Computed values

[r²SCAN] Mg4 Se2 Sn1 Te3 in R3m, rhombohedral, (0001)-plane biaxial strain: +2% (remark: without LO-TO splitting): top zone-centre optical mode = 280 1/cm
[GGA-PBEsol] C2 Zr3 in R-3c, rhombohedral (remark: without LO-TO splitting): top zone-centre optical mode = 579 1/cm
[MACE-MPA-0 (machine-learned potential)] Na2SbInTe4 in P2/m (remark: without LO-TO splitting): top zone-centre optical mode = 152 1/cm
[r²SCAN] Ga1 Nb1 O4 in P21212, orthorhombic (remark: without LO-TO splitting): top zone-centre optical mode = 831 1/cm